According to r2SCAN meta-GGA, tetragonal ordered Mg3In0.5Ga0.5 (P4/mmm) has a resistivity times mean free path along worst axis of 10.6 ×10⁻¹⁶ Ω m².

According to r2SCAN meta-GGA, cubic barium lanthanum tantalum oxide Ba4LaTa3O12 (Im-3m) has an absorption of a small sphere in water (400 to 700 nm) of 3.4 μm²/μm³ and an absorption of a small sphere in water (700 to 1350 nm) of 28 μm²/μm³.

At the r2SCAN meta-GGA level, Na4HgF7 (Cm) shows a volume of 14 Å³/atom.

At the r2SCAN meta-GGA level, rhombohedral Ag-Al compound Ag3Al4 (R-3m) (remark: metallic, and in good metals electrons carry most of the heat) shows a bulk over shear modulus of 2.53, a longitudinal sound speed of 4.96 km/s, a transverse sound speed of 2.52 km/s, a mean sound speed of 2.83 km/s, a Debye temperature of 331 K and a minimum lattice thermal conductivity of 0.86 W/(m K).

According to r2SCAN shifted to the HSE06 gap, orthorhombic radium scandium oxide Ra2Sc2O5 (Pbam) has a refractive index at 589 nm (along a) of 2.01, a refractive index at 589 nm (along b) of 2.03 and a refractive index at 589 nm (along c) of 2.03.

At the r2SCAN meta-GGA level, orthorhombic La-Ir-Ga compound La3Ir2Ga9 (Immm) shows a mean Bader charge (La) of 1.42 e, a mean Bader charge (Ir) of -1.32 e and a mean Bader charge (Ga) of -0.18 e.

According to r2SCAN meta-GGA, monoclinic rubidium manganese scandium sulfide Rb2MnSc2S6 (C2/m) has a field gradient Vzz (Rb) of -8.25 ×10²¹ V/m², a field gradient's asymmetry (Rb) of 0.17, a quadrupole coupling size (Rb) of 26.6 MHz, a highest NQR line (Rb) of 13.4 MHz, a field gradient Vzz (Mn) of -0.51 ×10²¹ V/m² and a field gradient's asymmetry (Mn) of 0.77.

According to r2SCAN meta-GGA, trigonal In-Sn compound In2Sn7 (P-31m) has a wavelength (dip in reflectance) of 740 nm and a reflectance (dip in reflectance) of 83 %.

According to r2SCAN+U, orthorhombic barium yttrium iron oxide Ba2YFeO5 (Cmc2_1) has a mean Bader charge (Ba) of 1.55 e, a mean Bader charge (Y) of 2.15 e, a mean Bader charge (Fe) of 1.72 e and a mean Bader charge (O) of -1.39 e.

According to r2SCAN meta-GGA, LaYAuZn (P4mm) has a colour CIELAB (L*) of 78, a colour CIELAB (a*) of 3, a colour CIELAB (b*) of -3 and a colour CIELAB (C*) of 4.

According to r2SCAN+rVV10, tetragonal Rb2GeBr2F4 (I4/mmm) has a volume of 24 Å³/atom.

According to r2SCAN meta-GGA, monoclinic Am4Cm6O19 (Cm) has an electrons per atom (filled shells, Am 6d) of 1.3, a band centre from the Fermi level (filled shells, Am 6d) of -4.07 eV, an electrons per atom (filled shells, Am 5f) of 5.9, a band centre from the Fermi level (filled shells, Am 5f) of -1.57 eV, an electrons per atom (filled shells, Cm 6d) of 1.2 and a band centre from the Fermi level (filled shells, Cm 6d) of -3.66 eV.

At the r2SCAN meta-GGA level, BaSr2In2O6 (I4/mmm) shows a quadrupole coupling size (Sr) of 67.6 MHz, a highest NQR line (Sr) of 11.3 MHz, a field gradient Vzz (In) of 4.08 ×10²¹ V/m², a field gradient's asymmetry (In) of 0.00, a quadrupole coupling size (In) of 76.2 MHz and a highest NQR line (In) of 12.7 MHz.

According to r2SCAN+rVV10, triclinic AgPuH2Br8 (P-1) has a band centre from the valence band top (filled shells, H 1s) of -5.02 eV, an electrons per atom (filled shells, Br 4p) of 5.2 and a band centre from the valence band top (filled shells, Br 4p) of -1.83 eV.

At the r2SCAN meta-GGA level, orthorhombic titanium vanadium phosphide TiV2P (Cmcm) shows an absorption of a small sphere in water (400 to 700 nm) of 11 μm²/μm³ and an absorption of a small sphere in water (700 to 1350 nm) of 4.2 μm²/μm³.

According to r2SCAN+rVV10, cubic cesium lead tin chloride Cs4PbSn3Cl12 (Im-3m) has a mean Bader charge (Cs) of 0.90 e, a mean Bader charge (Pb) of 1.29 e, a mean Bader charge (Sn) of 1.34 e and a mean Bader charge (Cl) of -0.74 e.